DFT results

1. a shorted capacitor of polar (Pca21) Hf0.5Zr0.5O2 (001) between Mo(110) electrodes, 8 cation planes thick, ordered alloy, bcc Mo strained to fit the film, abrupt single-domain model, polarization counted from cubic fluorite, with 1/2 N added for each outermost cation at its top interface: TASK on r2SCAN+rVV10 geometries (remark: not checked against measurements) Δ[(φn,top + φn,bottom)/2] between polarization states (up − down) 0.11 eV
2. shorted BaTiO₃ FeCAP (P4mm phase, (001) orientation) with SrO-terminated SrRuO₃(001) on both sides, 17 cation planes thick, ending in TiO2, cubic perovskite SrRuO3 strained to fit the film, abrupt single-domain model, with Zr in place of all the outermost cations at its top interface: r2SCAN+rVV10 (remark: not checked against measurements; a band edge is near the Fermi level in r2SCAN+rVV10, so carriers may spill into the film) Δ[(φn,top + φn,bottom)/2] between polarization states (up − down) 0.37 eV
3. a shorted capacitor of polar (Pca21) Hf0.5Zr0.5O2 (001) between W(110) electrodes, 8 cation planes thick, ordered alloy, bcc W strained to fit the film, abrupt single-domain model, polarization counted from cubic fluorite, with 1/2 O removed and 1/2 N added for each outermost cation at its top interface: TASK on r2SCAN+rVV10 geometries (remark: not checked against measurements) Δ[(φn,top + φn,bottom)/2] between polarization states (up − down) -0.46 eV
4. wurtzite Al₀.₆₇Sc₀.₃₃N(0001) film sandwiched between Ti-terminated TiN(111) electrodes under short-circuit conditions, 8 cation planes thick, ordered alloy with zigzag chains of the rarer cation, rock-salt TiN strained to fit the film, abrupt single-domain model, with 2/3 N added for each outermost cation at its top interface: r2SCAN+rVV10 (remark: not checked against measurements; the electrode is strained by up to 5.6%; an electrode reconstructed) Δ[(φn,top + φn,bottom)/2] between polarization states (up − down) -0.59 eV, energy difference between the two polarisation directions (upward minus downward) -1.71 J m⁻², voltage on the top electrode that equalizes the depths of the two ferroelectric wells, to first order 0.77 V